{"compound": "free-standing (001) slab of monoclinic (P21/c) ZrO2 with 6 cation layers", "system": "2×1 cell, bare, doped with 2 Al for Zr and 1 O vacancy per 54 Å² cell, dopants in the second cation layer", "method": "r²SCAN+rVV10", "remark": "not checked against measurements", "average effective coordination number of Al": 4.8, "average bond length d_avg at the Al site [Å]": 1.845, "average net Bader charge per Al atom [e]": 2.50, "shortest Al–Al distance [Å]": 3.28, "shortest Al–V_O distance [Å]": 2.57, "mean bond-vector change far from the dopant atoms [Å]": 0.04}